## aqueous cleavage of the Si-Si bond of Si(NH2)3-SiH3 (a cluster model of silicon-rich nitride) by OH⁻, 3 further explicit waters, etchant at 1 mol/L, associative path
r²SCAN-D4/SMD//B3LYP-D4 results
remark: this method missed its lab check
reactant-complex free energy at 25 °C, referenced to the free reactants: 27.4 kJ/mol
Gibbs energy of activation Δ‡G for TS1 measured from the isolated reactants (formation of the Si-O bond, 25 °C): 55.0 kJ/mol
G_rel of the 1st intermediate (adduct, T = 25 °C, referenced to separated reactants): 22.3 kJ/mol
Gibbs free energy of TS2 (Si–Si bond cleavage) relative to the separated reactants at 25 °C: 30.7 kJ/mol
G(INT2) − G(separated reactants) at 25 °C (bond broken, new group on the center): -17.4 kJ/mol
Gibbs free energy of TS3 (H transfer) relative to the separated reactants at 25 °C: -18.5 kJ/mol

## zinc-blende InP, H_i–Si_In, charge +1, spin 1/2, about C3v symmetry, nucleus: In with 4 P at 2.54 to 2.55 Å, 2.55 Å from the atom with the most spin, mean of 3 alike
r²SCAN on HSE06 geometries results
remark: this charge is never the stable one; the isotropic part lacks core polarization; in a test radical the isotropic part was over 25% off the all-electron value
¹¹⁵In isotropic hyperfine constant: -43.4 MHz
¹¹⁵In anisotropic HF coupling A_aniso (A∥ = A_iso + 2A_aniso): -2.12 MHz

## gaseous TaMeCl2, name: dichloro(methyl)tantalum
G0W0@ωB97X-D3(BJ)//ωB97X-D3(BJ) results
remark: not checked against measurements; a ground state's spin is unsure
EB of occupied level 7 (numbered from the HOMO, degenerate levels grouped): 13.0 eV
EB of occupied level 8 (numbered from the HOMO, degenerate levels grouped): 14.2 eV
EB of occupied level 9 (numbered from the HOMO, degenerate levels grouped): 14.2 eV
EB of occupied level 10 (numbered from the HOMO, degenerate levels grouped): 22.0 eV
EB of occupied level 11 (numbered from the HOMO, degenerate levels grouped): 24.8 eV

## clean (110) surface of Ta, reaction NH2* → NH* + H* (ligand's decomposition on a metal; following NH3 → NH2* + H), 1.23 nm² cell
rev-vdW-DF2//r²SCAN+rVV10 results
remark: not checked against measurements
reaction energy: -1.56 eV
reaction energy to the product, at the best site found: -1.69 eV

## hydrolytic cleavage of the silicon–oxygen bond of the low-k organosilicate model compound Si(OSiH3)(CH3)2-OSiH3 by H3O⁺ in aqueous acid, 3 further explicit waters, etchant at 1 mol/L, an alternative to the lowest path found, associative path
r²SCAN-D4/SMD//B3LYP-D4 results
remark: this method missed its lab check; probably too high, as the hydronium must stay beside the bond
Gibbs free energy of activation ΔG‡ at 25 °C for the greatest climb from the reactants or any previously reached minimum: 93.9 kJ/mol

## rutile TiO2, Tc_Ti, charge 0, spin 3/2, about D2h symmetry, nucleus: Ti with 6 O at 1.92 to 1.99 Å, 3.57 Å from the atom with the most spin, mean of 4 alike
DD-PBE0 on HSE06 geometries results
spin density integrated over the atom's Voronoi cell: 0.020 electrons

## a-InZnO (In:Zn = 1:5), In atom (neighbours O at 2.17, 2.18, 2.18, 2.20, 2.22 and 2.29 Å; nearest metal Zn at 3.15 Å), defect-free, quenched sample 4
LAK ΔSCF on r²SCAN geometries results
remark: not checked against measurements; a learned potential made the glass
In 3d binding energy relative to the average for indium in the defect-free film: -0.26 eV

## wurtzite AlN (P63mc), Li on Al's site next to Li on Al's site, charge -1, spin 1/2, about C1 symmetry, nucleus: Li with 3 N at 1.93 to 1.96 Å, part of the defect, 3.1 Å from the atom with the most spin
r²SCAN on HSE06 geometries results
remark: the ground state is unsure
⁷Li isotropic hyperfine coupling constant: -0.72 MHz
⁷Li dipolar hyperfine coupling T (A∥ = a_iso + 2T): 0.71 MHz
⁷Li quadrupole coupling constant (QCC): -0.47 MHz
spin density integrated over the atom's Voronoi cell: 0.004 electrons

## non-crystalline In–Ga–Zn oxide with [In]:[Ga]:[Zn] = 10:1:1, 8 O atoms (those within 4 Å of the defect) at an O vacancy (charge +2; the missing O was bonded to 3 In and 1 Ga; nearest metals Ga at 2.2 Å, In at 2.3 Å, In at 2.8 Å and Ga at 3.9 Å)
r2SCAN meta-GGA results
remark: not checked against measurements; a learned potential made the glass; includes a lasting rearrangement of the glass; without the cell's charged background, about 0.2 eV higher per unit of positive charge
mean initial-state O 1s core-level shift (CLS) in binding energy vs. the same atoms without the defect: 0.12 eV

## Sb diffusion along the Σ5 (310)[001] symmetric tilt grain boundary in fcc Rh
r2SCAN meta-GGA results
remark: this method missed its lab check
energy barrier for migration along [001] of the pair formed by Sb on a Rh site and a Rh vacancy: 1.29 eV
energy barrier for migration along [1-30] of the pair formed by Sb on a Rh site and a Rh vacancy: 1.33 eV
antimony interstitial or interstitialcy migration barrier in the [1-30] direction: 0.61 eV

## ordered GeSe0.75S0.25 (P-1, #2), Te_Se, an ordered alloy, on the 2i site with 3 Ge neighbours at a mean 2.56 Å
DD-RSH-CAM results
shortest Te–Ge bond length, q = 0: 2.71 Å
distance of the Te atom from the lattice site, charge 0: 0.11 Å

## amorphous In-Zn oxide (In:Zn = 1:3), Zn atom (bonded to 4 O at 1.92 to 1.99 Å) (the higher in coupling of 2 such), defect-free, quenched sample 6
HSE06 on r²SCAN geometries results
remark: such values missed their lab check; a learned potential made the glass
C_Q (e²qQ/h) of ⁶⁷Zn: 19.8 MHz

## reaction Ti(CH3CH(CH3)O)* + H* → Ti* + CH3CH(CH3)OH* on Si/Ti-terminated C54-TiSi2(131) (axes a < b < c)
optB88-vdW//rev-vdW-DF2 results
remark: the same calculation in rev-vdW-DF2 missed its lab check; the saddle is only one stage's, and another may be higher; DFT didn't follow the whole path
E_act vs. separately adsorbed reactants: 2.36 eV

## SiOₓ (amorphous, x = 1.5, cell formula Si44O66), one HF molecule, at one cell's bottleneck, in a ring of 14 Si and 12 O atoms, centred 3.04 Å from the nearest atom of the undisturbed glass, closest contact H to O 2.68 Å
r²SCAN+rVV10 results
remark: the glass is a bond-switching model; a lower path may be missing
hop length: 2.2 Å
max net atomic shift over the hop (glass atoms only): 0.1 Å
barrier height of that single hop above the higher of its two minima, at coarser numerical settings: 0.10 eV
energy barrier for that single jump from its lower-energy side at coarser settings: 0.12 eV

## a-InGaO (In:Ga = 2:1), In atom (with a share of the trapped electrons; neighbours O at 2.16, 2.17, 2.20 and 2.64 Å; nearest metal In at 2.83 Å; 4.54 Å from the defect) at interstitial H (charge -1; as a hydroxyl; nearest metals Ga at 2.5 Å, In at 2.6 Å, In at 2.7 Å, Ga at 2.8 Å and In at 3.5 Å)
r2SCAN meta-GGA results
remark: such values missed their lab check, which had only other elements; a learned potential made the glass; it may ionize in a larger cell; metals trap two of the electrons, and in HSE06 such forms are almost never as stable as charge +1
indium-115 quadrupolar coupling C_Q: -377 MHz
ηQ: 0.18

## reaction [Fe(CH2N5)(H2O)5]⁺ + CH2N5⁻ ⇌ [Fe(CH2N5)2(H2O)4] + H2O in water, ligand, in any protonation state: 5-aminotetrazolate
PBE0-D3(BJ)/SMD//B3LYP-D4 with no outer waters results
remark: the same calculation in ωB97M-V/SMD missed its lab check; the method's mean absolute error on like measurements is 10.0 log units
lg K for complex formation at 25 °C: 5.3